GdO2 (C2/m), (001) surface, ending in O over Gd by DFT (r2SCAN) → half the trace of the surface stress tensor (tensile positive) 3.5 N/m
baddeleyite-type HfO₂, Mg_Hf–La_Hf complex by hybrid DFT (HSE06) → total magnetisation (charge state -3) 0 Bohr magnetons
MgZnTe2 (P-4m2), Mg on Zn's site, in the growth that favours it most by r2SCAN+rVV10 with HSE06 band edges → E_form (E_F at midgap) -0.05 eV
RbBSe3 (P21/c), interstitial H by DD-RSH-CAM → (0/+1) CTL above the VBM 1.25 eV, (0/+1) CTL below the CBM 2.03 eV, (−1/0) CTL above the VBM 1.41 eV, (−1/0) CTL below the CBM 1.87 eV
InAlTe₃ (Cc), point defect Si_Al by r2SCAN+rVV10 with HSE06 band edges → spectral width of the emission at room temperature (h⁺ capture, initial q = 0) 0.35 eV
(1 0 0)-oriented FeCo₃Ga₂ surface (P4/mmm), terminated by 3 Co over FeGa₂ by DFT (r2SCAN) → electron work function 4.16 eV
(101̄0)-oriented Y₈CuAl₃ surface (P6₃mc), terminated by 2 Y over Y by DFT (r2SCAN) → electron work function 3.00 eV
IrTeSe₄ (C2/m) by r2SCAN+rVV10 → calculated monolayer energy gap 0.00 eV
Ba₂Ru₇O₁₈ (P1̄), point defect V_O⁰, site 2i at 0.32 0.51 0.49, O-rich by DFT (r2SCAN) → formation energy before relaxation 3.43 eV, ΔM_net 0.0 Bohr magnetons
antiperovskite Sr₃SnO (Pm3̄m), point defect Cl_O by r2SCAN+rVV10 with HSE06 band edges → (0/+1) CTL above the VBM 0.16 eV, (0/+1) CTL below the CBM 0.00 eV
Y₂(CO₃)₃ (I2₁3), point defect La_Y by r2SCAN with HSE06 band edges → number of unpaired electrons in the 0 charge state 0.00, number of unpaired electrons in the -2 charge state 0.00, number of unpaired electrons in the -3 charge state 1
Ba2ZnN2 (I4/mmm), interstitial H by hybrid DFT (HSE06) → (0/+1) CTL above the VBM 1.26 eV, (0/+1) CTL below the CBM 0.01 eV